First-principles data

formula & space group & system & functional & remark & result & measured \\
\hline
AsNbO$_4$ & Pc & neutral oxygen-site vacancy (V$_\text{O}$) (site 1 of 4), 24 atoms per supercell & HSE & - & largest displacement of a host atom 0.841 Å & - \\
PtNb2S4Se2 & C2/m & - & HSE06+D3(BJ) & doubtful: it includes the strain energy of another functional's geometry & formation energy -0.97 eV atom⁻¹ & - \\
PtMn & P4/mmm & - & rVV10 & doubtful: the run may have ended in a false, metastable or unconverged electronic or spin state & electronic density of states near the Fermi level (within about 0.4 eV) 0.690 states/eV per atom; largest local spin magnetic moment μ$_{spin}$ 3.346 μ_B & ordered moment = 4.3 μB (for Mn, atomically ordered) \\
orthorhombic perovskite InLaO$_3$ & - & lanthanum-site lutetium (Lu$_\text{La}$), site fraction 1/8 & HSE & - & calculated widest gap in the density of states around E$_F$ 4.249 eV; calculated energy gap between occupied and unoccupied states 4.249 eV & - \\
InSbSe$_3$ & - & two-dimensional structure & LDA & doubtful & ionisation energy 5.45 eV & - \\
Ni$_4$PdSc$_5$ & P4/mmm & - & AM05 & - & electronic density of states near the Fermi level (within about 0.2 eV) 0.680 states/eV per atom & - \\
hcp Ni & - & (10$\bar{1}$1) surface, 5.6 Å thick layer & PBEsol+DMFT & - & max. long-lived d moment (PM state) 0.628 μ_B; largest unscreened (instantaneous) d-shell local moment 1.043 μ_B; ratio of the quasiparticle effective mass to the band mass 3.742 & - \\
O$_2$Sr & Cmcm & strontium-site yttrium (Y$_\text{Sr}$), site fraction 1/12 & HSE & - & calculated widest gap in the density of states around E$_F$ 3.037 eV; calculated energy gap between occupied and unoccupied states 3.037 eV; M$_{tot}$ per cell 1 μ_B; largest local spin magnetic moment μ$_{spin}$ 0.501 μ_B & - \\
Ti2Ni2Ga & P4/mbm & neutral Ti-on-Ga antisite, 30-atom cell, from the pure elements & rMS-RPBEl & doubtful: it includes the strain energy of another functional's geometry & defect formation energy 1.28 eV & - \\
In4Al2N5As & Cm & neutral Al vacancy (4-fold site), 36-atom cell & HSE & - & electronic density of states near the Fermi level (within about 0.4 eV) 0.111 states/eV per atom & - \\
CaPd2Sb & Pnma & La substituting for Ca, 1 in 8 & GGA-PBEsol & - & ΔE$_{sub}$ -0.52 eV & - \\
Cd$_5$STe$_5$Zn & P3m1 & neutral cadmium-site vacancy (V$_\text{Cd}$) (site 4 of 5), 36 atoms per supercell & GGA-PBEsol & doubtful: the moment doesn't fit the electron count, so bands are partly filled on this k-mesh & M$_{tot}$ per cell 0.622 μ_B; largest local spin magnetic moment μ$_{spin}$ 0.050 μ_B & - \\